First-principles data

At the HSE06 level, In-site Hf near the a-HfO₂/a-In₃GaZn₂O₈ interface (0.8 Å from interface 2 in a-In₃GaZn₂O₈, coordinated by 6 O) (remark: one site in one model) shows a net spin moment of the cell at charge +1 of 0.00 Bohr magnetons, a nearest-neighbour distance of the Hf atom (Hf–O), q = +1 of 2.045 Å and an intrinsic atomic orbital (IAO) partial charge of Hf in charge state +1 of 1.61 e.

At the r2SCAN+rVV10 on rescaled r2SCAN geometries level, the V_N–S complex in tantalum nitride (P6̄m2) (S adjacent to 6 Ta and 8 N) (remark: not checked against measurements; the small cell strains the interstitial, raising its energy) shows a binding energy Eb between the vacancy and the S interstitial (zero-point vibrations omitted, positive if binding is favourable) of 9.10 eV and a trapping energy of interstitial sulfur at the vacancy (positive if trapping is favourable, including r2SCAN zero-point energy) of 9.09 eV.

At the LC-ωPBE-D3(BJ)/SMD//B3LYP-D4 with no outer waters level, [Ce(H₂O)₈]3+ + C₃H₆NO₂- = [Ce(C₃H₆NO₂)(H₂O)₆]2+ + 2 H₂O (aqueous) (ligand, in any protonation state: β-alaninate) (remark: the same calculation in ωB97M-V/SMD missed its lab check; the method's mean absolute error on like measurements is 10.4 log units) shows a decadic logarithm of the complexation constant at 25 °C of 10.3.

At the rev-vdW-DF2 level, solid In(C8H18PS2)3 (C8H18PS2 has SMILES CC(C)CP(=S)([S-])CC(C)C) (molecular crystal, SG R3̄, 2 f.u./primitive cell) shows a mean distance between bonded indium and sulfur atoms of 2.652 Å, a minimum intermolecular S–H distance of 2.77 Å, a closest intermolecular H···H contact of 2.25 Å and a minimum intermolecular C–H distance of 2.96 Å.

According to r2SCAN+rVV10, a loss peak (mostly the antisymmetric N-H stretch of weakly hydrogen-bonded NH2 bonded to Si) in the infrared difference spectrum (after less before, reacting groups only, field normal to the surface, 20 cm-1 line width) of the step N-H* + HfCl4 → N-HfCl3* + HCl on β-Si₃N₄(0001) with 6.0 NH₂/nm² and 6.0 NH/nm² (in-plane cell area of 1.5 nm²) (remark: such values missed their lab check in r2SCAN+rVV10; the product may have lower forms) has a harm. freq. of 3601 1/cm.

According to r2SCAN on HSE06 geometries, Zn on Al's site next to Zn on Al's site in α-Al2O3 (R-3c) (charge -1, spin 1/2, about C1 symmetry) (remark: HSE06, which gave the structure, may spread the hole too far) has a total aluminum spin population of -0.01 electrons, a total oxygen spin population of 0.85 electrons and a total zinc spin population of 0.16 electrons.

At the r2SCAN on HSE06 geometries level, a vacancy–Sr defect pair (v_O–Sr_Hf) in baddeleyite-type hafnium oxide (charge +1, spin 1/2, on the O site with 3 Hf at a mean 2.08 Å, about C1 symmetry, nucleus: Sr with 7 O at 2.29 to 3.08 Å, part of the defect, 2.34 Å from the atom with the most spin) (remark: this charge is never the stable one) shows a Voronoi spin population of the atom of 0.010 electrons.

At the r2SCAN + Landauer transport level, Zn at the Σ7(321)[1̄11] symmetric tilt GB in bcc Mo (substitutional at Mo site, 5.38 solute atoms/nm²) (remark: this method missed its lab check on pure metals' clean boundaries; may not be converged) shows an increase in resistance-area product over the clean boundary of 0.41 fΩ m², a specific resistance of 1.18 fΩ m², a mean reflection coefficient for electrons of 58.4 % and a Landauer G/A of 0.4959 ×10¹⁵ S/m².